DFT results

## rhombohedral hafnium nitride iodide [R-3m], two-dimensional structure, 2 layers
DFT (PBE) results
ionization energy: 4.75 eV

## trigonal ordered Sc0.5Al0.5N(11-20) [P3m1], 5.0 Å film
revPBE results
ionization energy: 4.15 eV

## trigonal B2NP(11-20) [P3m1], 5.8 Å film
r2SCAN meta-GGA results
ionization energy: 5.42 eV

## w-boron nitride(11-20) [P63mc], 7.7 Å film
r2SCAN meta-GGA results
ionization energy: 6.89 eV

## Nb2O5 [Pmmn], (010) surface, 6.4 Å film
DFT (PBE) results
ionization energy: 5.90 eV
measured: Nb2O5 (phase not stated): ionisation energy 7.79 eV

## theta-aluminium oxide(001), 22.0 Å film
DFT (PBE) results
ionization energy: 6.56 eV

## tetragonal B2Te5(100) [I4/m], 16.0 Å film
PBE+D3(BJ) results
ionization energy: 4.91 eV

## orthorhombic Al2GaP2As(010) [Imm2], 11.7 Å film
HSE06@PBE results
ionization energy: 5.73 eV